{"compound": "amorphous SiO2 with 4.1 OH/nm²", "system": "reaction Ru(tmm)(CO)3 → Ru(tmm)(CO)2* + CO (Ru(tmm)(CO)3 = tricarbonyl(trimethylenemethane)ruthenium) at a full inhibitor layer of phenylphosphonic acid (bound by PhPO3H2 + OH* → PC6H6O3* + H2O; 3.4 per nm²), less one molecule per cell,, slab cell with a surface area of 1.45 nm²", "method": "r²SCAN+rVV10", "remark": "not checked against measurements; a higher saddle may lie on the way; from a constrained structure, not a true saddle; one patch of a glass that a learned potential made; the constraint may raise the top; the slab has a lower form", "transition-state energy (relative to the separated reactants) [eV]": 2.43, "activation barrier (from the adsorbed state) [eV]": 3.24, "shift of the transition-state energy by the inhibitor (inhibited less uninhibited surface, each at its best site) [eV]": 1.40}